Simulation summary

We ran DD-RSH-CAM on Ni at an interstitial site (Ni(i)) in MgZnSe2 (P-4m2, no. 115) (atomically ordered alloy) and found that its nearest-neighbour distance dNN of Ni (neighbour: Se), charge +2 is 2.43 Å and its nearest-neighbour distance dNN of Ni (neighbour: Se), charge +1 is 2.47 Å.